Calculated properties

IrCu2Cl8 in No. 2
functional: HSE
calculated E$_g$^dir: 0.85 eV

Ni$_2$CrV$_3$(PO$_4$)$_6$ in P1
functional: HSE
calculated E$_g$^dir: 1.49 eV

CaSc2Te4 in Cmcm
functional: HSE
calculated E$_g$^dir: 1.17 eV
calculated band gap including spin-orbit coupling: 0.40 eV
calculated SOC-corrected minimum direct gap: 0.94 eV

Li2PoBr6 in P-31m
functional: HSE
calculated E$_g$^dir: 3.48 eV
calculated band gap including spin-orbit coupling: 2.16 eV
calculated SOC-corrected minimum direct gap: 2.16 eV

Ba$_3$Sr$_9$Al$_4$O$_{16}$F$_4$ in P422
functional: HSE
calculated E$_g$^dir: 6.19 eV
calculated band gap including spin-orbit coupling: 6.06 eV

CaYIO6 in P-31c
functional: r²SCAN
calculated E$_g$^dir: 3.51 eV
calculated band gap including spin-orbit coupling: 3.49 eV

lithium tetrafluoroberyllate (Li$_2$BeF$_4$) in R$\bar{3}$
functional: HSE
calculated E$_g$^dir: 10.05 eV
calculated band gap including spin-orbit coupling: 10.04 eV

C$_6$H$_{24}$F$_6$N$_2$O$_2$Sn in C2/m
functional: HSE
calculated E$_g$^dir: 7.18 eV
calculated band gap including spin-orbit coupling: 7.18 eV
calculated SOC-corrected minimum direct gap: 7.18 eV